With PET-OMAD, anharmonic (SCPH) (on a structure that the potential relaxed and DFT didn't), we obtain for LiCd4P3 (space group R3m) (temperature: 300) a minimum static SCPH frequency in the supercell at 300 K with a machine-learning interatomic potential of 16 1/cm, a static frequency of the softest cell-doubling mode at 300 K (SCPH, machine-learned potential) of 16 1/cm, a static frequency of the lowest Γ-point optical phonon, if polar, at 300 K from SCPH with a machine-learned potential of 36 1/cm, a degree of anharmonicity σ at 300 K from SCPH with a machine-learning potential of 0.35, a F_vib(300 K, SCPH, MLIP) of -36.8 meV atom⁻¹ and an onset temperature of phonon stability (SCPH, ML potential) of 0.0 K.
Calculations on calcium copper mercury chloride (CaCu2HgCl6) (space group R-3, #148) (temperature: 300) with PET-OMAD, anharmonic (SCPH) (on a structure that the potential relaxed and DFT didn't) yield a minimum static SCPH frequency in the supercell at 300 K with a machine-learning interatomic potential of 20 1/cm, a static frequency of the softest cell-doubling mode at 300 K (SCPH, machine-learned potential) of 26 1/cm, a static frequency of the lowest Γ-point optical phonon, if polar, at 300 K from SCPH with a machine-learned potential of 38 1/cm, a degree of anharmonicity σ at 300 K from SCPH with a machine-learning potential of 0.42, a F_vib(300 K, SCPH, MLIP) of -48.2 meV atom⁻¹ and an onset temperature of phonon stability (SCPH, ML potential) of 0.0 K.
Calculations on rubidium magnesium antimonide (RbMgSb) (space group P4/nmm, #129) (temperature: 300) with PET-MAD, anharmonic (SCPH), on a structure that the potential relaxed and DFT didn't yield a minimum static SCPH frequency in the supercell at 300 K with a machine-learning interatomic potential of 24 1/cm, a static frequency of the softest cell-doubling mode at 300 K (SCPH, machine-learned potential) of 24 1/cm, a degree of anharmonicity σ at 300 K from SCPH with a machine-learning potential of 0.23, a F_vib(300 K, SCPH, MLIP) of -50.6 meV atom⁻¹ and an onset temperature of phonon stability (SCPH, ML potential) of 0.0 K.
Calculations on cubic TaNaO3 (space group Pm-3m, #221) (temperature: 300) with PET-OMAD, anharmonic (SCPH), on a structure that the potential relaxed and DFT didn't yield a minimum static SCPH frequency in the supercell at 300 K with a machine-learning interatomic potential of -34 1/cm, a static frequency of the softest cell-doubling mode at 300 K (SCPH, machine-learned potential) of -34 1/cm, a static frequency of the lowest Γ-point optical phonon, if polar, at 300 K from SCPH with a machine-learned potential of 116 1/cm, a degree of anharmonicity σ at 300 K from SCPH with a machine-learning potential of 0.31 and an onset temperature of phonon stability (SCPH, ML potential) of 720 K.
With PET-OMAD, anharmonic (SCPH), on a structure that the potential relaxed and DFT didn't, we obtain for AlGaTeO6 (space group P42nm, #102) (temperature: 300) a minimum static SCPH frequency in the supercell at 300 K with a machine-learning interatomic potential of 76 1/cm, a static frequency of the softest cell-doubling mode at 300 K (SCPH, machine-learned potential) of 76 1/cm, a static frequency of the lowest Γ-point optical phonon, if polar, at 300 K from SCPH with a machine-learned potential of 120 1/cm, a degree of anharmonicity σ at 300 K from SCPH with a machine-learning potential of 0.19, a F_vib(300 K, SCPH, MLIP) of 57.9 meV atom⁻¹ and an onset temperature of phonon stability (SCPH, ML potential) of 0.0 K.
Calculations on AgGeI3 (space group P6322, #182) (temperature: 300) with PET-OMAD, anharmonic (SCPH) (on a structure that the potential relaxed and DFT didn't) yield a minimum static SCPH frequency in the supercell at 300 K with a machine-learning interatomic potential of 12 1/cm, a static frequency of the softest cell-doubling mode at 300 K (SCPH, machine-learned potential) of 16 1/cm, a degree of anharmonicity σ at 300 K from SCPH with a machine-learning potential of 0.53, a F_vib(300 K, SCPH, MLIP) of -94.1 meV atom⁻¹ and an onset temperature of phonon stability (SCPH, ML potential) of 70 K.
Calculations on Ti2CsO3F3 (space group R3m, #160) (temperature: 300) with PET-MAD, anharmonic (SCPH), on a structure that the potential relaxed and DFT didn't yield a minimum static SCPH frequency in the supercell at 300 K with a machine-learning interatomic potential of 39 1/cm, a static frequency of the softest cell-doubling mode at 300 K (SCPH, machine-learned potential) of 39 1/cm, a static frequency of the lowest Γ-point optical phonon, if polar, at 300 K from SCPH with a machine-learned potential of 56 1/cm, a degree of anharmonicity σ at 300 K from SCPH with a machine-learning potential of 0.25, a F_vib(300 K, SCPH, MLIP) of 20.5 meV atom⁻¹ and an onset temperature of phonon stability (SCPH, ML potential) of 0.0 K.
Calculations on rubidium potassium sodium oxide (Rb2KNaO4) (space group P-6m2, #187) (temperature: 300) with PET-OMAD, anharmonic (SCPH) (on a structure that the potential relaxed and DFT didn't) yield a minimum static SCPH frequency in the supercell at 300 K with a machine-learning interatomic potential of 3 1/cm, a static frequency of the softest cell-doubling mode at 300 K (SCPH, machine-learned potential) of 3 1/cm, a degree of anharmonicity σ at 300 K from SCPH with a machine-learning potential of 0.39 and a F_vib(300 K, SCPH, MLIP) of -15.5 meV atom⁻¹.
Calculations on AlSrSbTe (space group P3m1, #156) (temperature: 300) with PET-OMAD, anharmonic (SCPH), on a structure that the potential relaxed and DFT didn't yield a minimum static SCPH frequency in the supercell at 300 K with a machine-learning interatomic potential of 24 1/cm, a static frequency of the softest cell-doubling mode at 300 K (SCPH, machine-learned potential) of 27 1/cm, a static frequency of the lowest Γ-point optical phonon, if polar, at 300 K from SCPH with a machine-learned potential of 52 1/cm, a degree of anharmonicity σ at 300 K from SCPH with a machine-learning potential of 0.24, a F_vib(300 K, SCPH, MLIP) of -47.8 meV atom⁻¹ and an onset temperature of phonon stability (SCPH, ML potential) of 0.0 K.
With PET-OMAD, anharmonic (SCPH) (on a structure that the potential relaxed and DFT didn't), we obtain for PbCl2 (space group Fm-3m) (temperature: 300) a minimum static SCPH frequency in the supercell at 300 K with a machine-learning interatomic potential of 25 1/cm, a static frequency of the softest cell-doubling mode at 300 K (SCPH, machine-learned potential) of 31 1/cm, a static frequency of the lowest Γ-point optical phonon, if polar, at 300 K from SCPH with a machine-learned potential of 70 1/cm, a degree of anharmonicity σ at 300 K from SCPH with a machine-learning potential of 0.45, a F_vib(300 K, SCPH, MLIP) of -62.1 meV atom⁻¹ and an onset temperature of phonon stability (SCPH, ML potential) of 0.0 K.
Calculations on calcium silver antimonide (CaAgSb) (space group P63mc, #186) (temperature: 300) with PET-OMAD, anharmonic (SCPH) (on a structure that the potential relaxed and DFT didn't) yield a minimum static SCPH frequency in the supercell at 300 K with a machine-learning interatomic potential of 25 1/cm, a static frequency of the softest cell-doubling mode at 300 K (SCPH, machine-learned potential) of 41 1/cm, a degree of anharmonicity σ at 300 K from SCPH with a machine-learning potential of 0.27, a F_vib(300 K, SCPH, MLIP) of -48.8 meV atom⁻¹ and an onset temperature of phonon stability (SCPH, ML potential) of 0.0 K.
Calculations on sodium copper selenide (NaCuSe) (space group P4/nmm, #129) (temperature: 300) with PET-MAD, anharmonic (SCPH), on a structure that the potential relaxed and DFT didn't yield a minimum static SCPH frequency in the supercell at 300 K with a machine-learning interatomic potential of 31 1/cm, a static frequency of the softest cell-doubling mode at 300 K (SCPH, machine-learned potential) of 31 1/cm, a degree of anharmonicity σ at 300 K from SCPH with a machine-learning potential of 0.44, a F_vib(300 K, SCPH, MLIP) of -44.1 meV atom⁻¹ and an onset temperature of phonon stability (SCPH, ML potential) of 0.0 K.
Calculations on CaHfB2O6 (space group R-3, #148) (temperature: 300) with PET-OMAD, anharmonic (SCPH) (on a structure that the potential relaxed and DFT didn't) yield a minimum static SCPH frequency in the supercell at 300 K with a machine-learning interatomic potential of 60 1/cm, a static frequency of the softest cell-doubling mode at 300 K (SCPH, machine-learned potential) of 60 1/cm, a static frequency of the lowest Γ-point optical phonon, if polar, at 300 K from SCPH with a machine-learned potential of 149 1/cm, a degree of anharmonicity σ at 300 K from SCPH with a machine-learning potential of 0.23, a F_vib(300 K, SCPH, MLIP) of 69.7 meV atom⁻¹ and an onset temperature of phonon stability (SCPH, ML potential) of 0.0 K.
Calculations on potassium bismuth fluoride (K3BiF6) (space group R-3, #148) (temperature: 300) with PET-OMAD, anharmonic (SCPH) (on a structure that the potential relaxed and DFT didn't) yield a minimum static SCPH frequency in the supercell at 300 K with a machine-learning interatomic potential of -14 1/cm, a static frequency of the softest cell-doubling mode at 300 K (SCPH, machine-learned potential) of 5 1/cm, a static frequency of the lowest Γ-point optical phonon, if polar, at 300 K from SCPH with a machine-learned potential of -14 1/cm and a degree of anharmonicity σ at 300 K from SCPH with a machine-learning potential of 0.42.